Calculated properties

Task: estimate the r2SCAN-L result for BaAu (space group Pnma) (-0.75% uniaxial strain along [010]).
Answer: D(E) averaged from about 0.2 eV below to about 0.2 eV above EF 0.649 states/eV per atom

Task: estimate the HSE06+D3 result for C₆FI₂N₃O₆ (space group C2) (+1% uniaxial strain along [001]).
Answer: calculated minimum direct energy gap 3.231 eV, elastic strain energy 0.036 meV per atom and applied uniaxial stress (σ > 0 for tension) 0.061 GPa

Q: What does DFT-r2SCAN give for MgRh₄Al₃ (space group I4₁/amd)?
A: The formation energy from the elements is -1.07 eV per atom.

Task: estimate the DFT-r2SCAN result for Fr₂AgCl₆ (space group Fm3̄m).
Answer: mean atomic volume 31.4 Å³/atom

Task: estimate the DFT-HSE06 result for Ba₃Mg₃In₂Ga (space group P6̄2m) (+3% biaxial strain in the (11-20) plane, other dimensions held).
Answer: D(E) averaged from about 0.2 eV below to about 0.2 eV above EF 0.827 states/eV per atom, elastic strain energy 10.54 meV per atom and mean in-plane normal stress in the tension-positive convention 1.601 GPa

Q: What does PET-OMAD-S (machine-learned potential) give for Hf₂TiPd₄As₄ (space group Pm)?
A: The mean atomic volume is 17.1 Å³/atom.

Task: estimate the DFT-PBEsol result for MnCo₅Ga₂ (space group I4/mmm) (+1% biaxial strain in the (110) plane).
Answer: perpendicular strain ε⊥ along the (110) normal -1.340 %

Task: estimate the DFT-PBEsol result for Ta₆PdPt (space group Pm3̄).
Answer: mean atomic volume 16.9 Å³/atom

Q: What does DFT-r2SCAN give for Ir₆CoSi₇ (space group P4/mmm)?
A: The D(E) averaged from about 0.4 eV below to about 0.4 eV above EF is 0.457 states/eV per atom.

Q: What does DFT (LDA) give for RbCuCoTe2 (space group I-4m2)?
A: The D(E) averaged from about 0.2 eV below to about 0.2 eV above EF is 1.076 states/eV per atom, the spin polarisation in the vicinity of the Fermi level is -59.50 % and the maximum local spin moment is 1.783 Bohr magnetons.

Q: What does DFT-HSE06 give for Ba₂Ge₂AsP₃ (space group C2) (-0.8% uniaxial strain along [001])?
A: The calculated band gap Eg is 1.07 eV.

Q: What does DFT-HSE06 give for NbS (niobium monosulfide) (space group P6₃/mmc) (started as wurtzite) (remark: doubtful: it includes the strain energy of another functional's geometry)?
A: The E − E(NiAs-type) is 554.5 meV per atom.

Q: What does SevenNet-0 (machine-learned potential) give for In₂AlAs₃ (space group Cm)?
A: The frequency of the lowest Γ-point optical mode (negative values denote imaginary frequencies) is 47.96 cm^-1.

Task: estimate the B1WC result for Ba₂SrCaP₂O (space group Immm).
Answer: calculated band gap Eg 1.23 eV

Task: estimate the DFT (LDA) result for MgZnC (space group P4̄3m).
Answer: calculated band gap Eg 1.03 eV

Task: estimate the DFT-r2SCAN result for Eu₄Sb₂O (space group I4/mmm).
Answer: net spin moment 4.00 μ_B/atom